Simulation summary

| Crystal | Symmetry | System | Theory | Remark | Result |
|---|---|---|---|---|---|
| C2H8FN4O4P | No. 9 | -2.4% uniaxial strain parallel to [001] | DD-r2SCANH | - | theoretical Eg (direct) 9.305 eV |
| La4SiGeBr4 | No. 10 | +3.6% [100]/[010] shear strain | LDA | doubtful: the gap is so narrow that the bands may be crossed or inverted | theoretical Eg (direct) 0.121 eV |
| MgPbS2 | No. 59 | - | HSEsol | - | theoretical Eg (direct) 2.403 eV |
| Al4Ga3P6As | No. 160 | - | r²SCAN | - | theoretical Eg (direct) 1.961 eV |
| Ba2CdWO6 | Fm-3m | on the lattice of Ba2MnWO6 | LDA | - | theoretical Eg (direct) 3.170 eV |
| CaAl2Te4 | I422 | - | LDA | - | theoretical Eg (direct) 1.375 eV |
| Au4InGaAl2S8 | Amm2 | - | mBJ | - | theoretical Eg (direct) 1.035 eV |
| CsRb2TcO4 | I-4 | - | PBEsol | - | theoretical Eg (direct) 1.299 eV |
| C10H16N2O8Pd | No. 1 | 1.5 GPa | GW (G₀W₀@r2SCAN) | - | theoretical Eg (direct) 5.450 eV |
| Mo2W2Se3Te5 | No. 156 | biaxial ε∥ = -4.5%, (0001) plane | optB88-vdW | - | theoretical Eg (direct) 0.870 eV |
| Ti3Si5C8 | No. 156 | keeping the Zr3Si5C8 lattice | PBEsol | - | theoretical Eg (direct) 1.152 eV |
| GaNaTe2 | No. 66 | - | WC | - | theoretical Eg (direct) 0.610 eV |
| AlGaCu2O4 | No. 164 | biaxial ε∥ = +1.6%, (0001) plane | PBEsol | - | theoretical Eg (direct) 2.092 eV |
| InAg2F5 | No. 63 | biaxial ε∥ = +1%, (010) plane | HSE06 | - | theoretical Eg (direct) 3.111 eV |
| C6H8N2O2 | No. 14 | - | r2SCAN+D4 | - | theoretical Eg (direct) 2.599 eV |
| ZnInPSe | R3m | - | CAM-B3LYP | - | theoretical Eg (direct) 4.276 eV |
| Cd2Hg2S3Se | Pm | -2.25% biaxial strain in the (010) plane | HSE06 | - | theoretical Eg (direct) 1.025 eV; energy relative to the unstrained structure 7.655 meV atom⁻¹; average in-plane normal stress (+ tensile, − compressive) -1.963 GPa |
| GaPb2O3Br | No. 129 | 9 GPa | GLLB-SC | - | theoretical Eg (direct) 3.050 eV |
| Hf2PtNiSi2 | R3m | - | HSE06 | - | theoretical Eg (direct) 1.823 eV; direction-averaged hole mass mh (harmonic mean) 0.563 m_e |
| YSc2Ga2N5 | R3m | - | r²SCAN | - | theoretical Eg (direct) 1.364 eV |
| In2Ga3P4As | Cm | at 2 GPa | GW (G₀W₀@r2SCAN) | - | theoretical Eg (direct) 1.926 eV |
| K3SbO4 | No. 218 | - | BLYP+D3 | - | theoretical Eg (direct) 2.849 eV |
| TaInO4 | No. 63 | biaxial ε∥ = -2.4%, (001) plane | HSE06 | - | theoretical Eg (direct) 5.038 eV; direction-averaged hole mass mh (harmonic mean) 1.369 m_e; energy relative to the unstrained structure 9.432 meV atom⁻¹; average in-plane normal stress (+ tensile, − compressive) -4.159 GPa |
| Cd5Mg2Te7 | No. 160 | +2.25% (0001) biaxial strain, out-of-plane dimension fixed | PBEsol | - | theoretical Eg (direct) 0.807 eV |